According to r2SCAN+rVV10, Rh(001) on ZnO(10−10) (wurtzite structure) has an interface spacing of 1.98 angstrom. At the r2SCAN+rVV10 level, the P-3m1 Co2AlSi2(01-11)/P4/mmm FePd(001) interface shows a work per unit area to separate the interface into two free surfaces of 4.40 J m⁻², a shortest interfacial contact distance of 2.35 angstrom and a ΔΦ (Co2AlSi2 relative to FePd) of 0.240 eV. At the r2SCAN+rVV10 level, the Pbam Y4C5(010)/Pm-3m MgAg(110) interface shows a work per unit area to separate the interface into two free surfaces of 1.66 J m⁻², a shortest interfacial contact distance of 2.14 angstrom and a ΔΦ (Y4C5 relative to MgAg) of -1.24 eV. According to r2SCAN+rVV10 with HSE06 band edges, Pm-3m TbZn(111) on Fm-3m SrCl2(111) (remark: this method failed a lab check: a barrier's change between two metals on one substrate; 4f levels left out) has a barrier height ΦBn of 1.40 eV and a barrier height ΦBp of 5.25 eV. According to r2SCAN+rVV10, Pm-3m ScPt(110) on I4/mmm Ba2SnO4(001) (remark: this method failed a lab check: work of separation) has a work per unit area to separate the interface into two free surfaces of 1.02 J m⁻². According to r2SCAN+rVV10, the P6_3mc GaN(11-20)/Fd-3m Si(110) interface, coincidence cell 3 has a work per unit area to separate the interface into two free surfaces of 2.31 J m⁻², a shortest interfacial contact distance of 1.76 angstrom and an interface dipole Δ of -0.659 eV. According to r2SCAN+rVV10, P63/mmc AuSn(10-11) on P63/mmc Zn(0001) has a work per unit area to separate the interface into two free surfaces of 1.35 J m⁻², a shortest interfacial contact distance of 2.53 angstrom and a ΔΦ (AuSn relative to Zn) of 0.294 eV. At the r2SCAN+rVV10 level, PtSTe/GeSe bilayer shows an areal binding energy of 20.0 meV/Å², an interlayer separation of 3.43 angstrom and an interface dipole Δ of -0.0926 eV. According to r2SCAN+rVV10, Pm-3m ZrRu(110) on Fm-3m TaC(100) has a work per unit area to separate the interface into two free surfaces of 3.43 J m⁻², a shortest interfacial contact distance of 2.21 angstrom and a ΔΦ (ZrRu relative to TaC) of 0.639 eV. At the r2SCAN+rVV10 with HSE06 band edges level, PtTeSe/Mo0.25W0.75Te2 bilayer shows a conduction band lineup (PtTeSe measured from Mo0.25W0.75Te2) of -0.659 eV. At the r2SCAN+rVV10 level, Pm-3m TmMg(111) on I4/mcm FeSn2(110) shows a work per unit area to separate the interface into two free surfaces of 2.94 J m⁻², a shortest interfacial contact distance of 2.90 angstrom and a ΔΦ (TmMg relative to FeSn2) of -1.56 eV. At the r2SCAN+rVV10 level, the Pm-3m ZrIr3(110)/C2/m Hf2Te(001) interface shows a work per unit area to separate the interface into two free surfaces of 3.33 J m⁻², a shortest interfacial contact distance of 2.54 angstrom and a ΔΦ (ZrIr3 relative to Hf2Te) of 1.28 eV.